First-principles data

HfWN2 (P-6m2) was studied in r2SCAN meta-GGA, where its formation enthalpy equals -0.95 eV/atom.